First-principles data

CoIr$_2$Pt$_3$ (space group Cmmm)
functional: r2SCAN+rVV10
remark: doubtful: it includes the strain energy of another functional's geometry
formation enthalpy: 0.05 eV per atom

V4Pt5Au (space group P4/mmm)
functional: WC
remark: doubtful: it includes the strain energy of another functional's geometry
formation enthalpy: -0.49 eV per atom

PbSnNb$_6$ (space group Pm-3)
functional: LDA
formation enthalpy: -0.10 eV per atom

h-yttrium indium oxide
functional: PBEsol
formation enthalpy: -2.65 eV per atom

BiYO$_3$ (space group R-3)
functional: HSE06
formation enthalpy: -2.42 eV per atom

NiAsO$_4$ (space group I4$_1$md)
functional: TM
remark: doubtful: it includes the strain energy of another functional's geometry
formation enthalpy: -1.13 eV per atom

PtPdSi2 (space group P21/m)
functional: LDA
remark: doubtful: it includes the strain energy of another functional's geometry
formation enthalpy: -0.66 eV per atom

AlCrSe$_3$ (space group Cmc2$_1$)
functional: SevenNet-l3i5 (machine-learned potential)
remark: doubtful: it includes the strain energy of another functional's geometry
formation enthalpy: -0.70 eV per atom

ZnBeCu$_4$Ge$_2$Se$_6$Te$_2$ (space group Pm)
functional: vdW-DF3-opt2
remark: doubtful: it includes the strain energy of another functional's geometry
formation enthalpy: -0.25 eV per atom

Fe5Ga (space group C2/m)
functional: r²SCAN
formation enthalpy: -0.09 eV per atom

CsPS3 (space group Immm)
functional: PET-MAD-S 1.6 (machine-learned potential)
formation enthalpy: -0.88 eV per atom

GaAuCa$_2$ (space group Amm2)
functional: PBEsol+D3
remark: doubtful: it includes the strain energy of another functional's geometry
formation enthalpy: -0.61 eV per atom

Ga$_3$NiLa (space group I-4m2)
functional: r²SCAN
formation enthalpy: -0.60 eV per atom

Al$_2$CoRu$_2$ (space group I4/mmm)
functional: HSE06
remark: doubtful: it includes the strain energy of another functional's geometry
formation enthalpy: -0.51 eV per atom

Bi$_2$CuRb$_5$ (space group R-3m)
functional: r²SCAN
formation enthalpy: -0.40 eV per atom

SnTiBa$_2$O$_6$ (space group P4/mmm)
functional: HSE06
formation enthalpy: -2.79 eV per atom

Rb4O8ICl3 (space group Imm2)
functional: HSE06
formation enthalpy: -0.72 eV per atom

HfZr2S2Te3Se (space group Cm)
functional: TM
remark: doubtful: it includes the strain energy of another functional's geometry
formation enthalpy: -1.23 eV per atom

Bi$_2$PtRbCs (space group Cmcm)
functional: HSE06
formation enthalpy: -0.48 eV per atom

CrTaGe (space group P-62m)
functional: HSE06
remark: doubtful: it includes the strain energy of another functional's geometry
formation enthalpy: 0.02 eV per atom

Au$_2$Pt$_3$ (space group R-3m)
functional: PBEsol
formation enthalpy: 0.04 eV per atom

CrCu$_2$Se$_4$ (space group P-42m)
functional: rev-vdW-DF2
formation enthalpy: -0.25 eV per atom

NiCu6Zn (space group P4/mmm)
functional: PBEsol
formation enthalpy: -0.04 eV per atom

BaCaAg2Zn2 (space group P-3m1)
functional: HSE06
remark: doubtful: it includes the strain energy of another functional's geometry
formation enthalpy: -0.24 eV per atom